Calculated properties

[r2SCAN ΔSCF on r2SCAN+rVV10 geometries] clean (100) facet of the cubic polymorph of TaN (distorted structure), N atom (bonded to C and N, and to Ta of the surface) of intact adsorbed benzotriazole, coverage 0.65 per nm² (remark: its lab check passed, but had no case like this; the thin slab distorts; the surface is metastable, as it has a lower form; the slab is probably too thin, so it may be 0.4 eV off): N 1s binding energy (referenced to the Fermi level, calibrated to one measured line) = 398.80 eV, N 1s core-level shift with respect to the substrate line = 0.37 eV, initial-state contribution to the N 1s core-level shift relative to the substrate peak = -0.33 eV, relaxation contribution to the N 1s chemical shift with respect to the substrate peak = 0.70 eV
[HSE06 ΔSCF on r2SCAN+rVV10 geometries] β-Si₃N₄(0001) (6.0 NH₂/nm², 6.0 NH/nm²), N atom (in C4H13N2Si; bonded to 2 C and Si) of the adsorbed product of the step N-SiH2(NEt2)* + NH2 → N-SiH(NH2)(NEt2)* + H (earlier: SiH2(NEt2)2 binds at N-H and loses NEt2 as HNEt2), coverage 0.67 per nm² (remark: its lab check passed, but had no case like this; the product may have lower forms): N 1s BE (vs. E_vac of the adsorbate-free surface, one-point calibration to experiment) = 402.52 eV, N 1s core-level shift with respect to the substrate line = 2.09 eV
[HSE06 ΔSCF on r2SCAN+rVV10 geometries] hydroxylated m-HfO₂(1̄11) slab with 2.3 singly coordinated and 2.3 bridge-bonded OH groups per nm² of surface, N atom (bonded to 2 H and C, and to Hf of the surface; donating an H bond to O) of intact adsorbed tBuNH2, coverage 0.76 per nm² (remark: its lab check passed, but had no case like this): N 1s BE (vs. E_vac of the adsorbate-free surface, one-point calibration to experiment) = 404.24 eV
[r2SCAN ΔSCF on r2SCAN+rVV10 geometries] AlN(10-10), with one F on each top Al and one H on each top N, N atom (bonded to 2 C and Hf; one of 3 alike) of intact adsorbed Hf(NMe2)4, coverage 1.08 per nm² (remark: its lab check passed, but had no case like this): N 1s BE (vs. E_vac of the adsorbate-free surface, one-point calibration to experiment) = 403.59 eV, N 1s core-level shift with respect to the substrate line = 0.14 eV, initial-state contribution to the N 1s core-level shift relative to the substrate peak = -0.46 eV, relaxation contribution to the N 1s chemical shift with respect to the substrate peak = 0.60 eV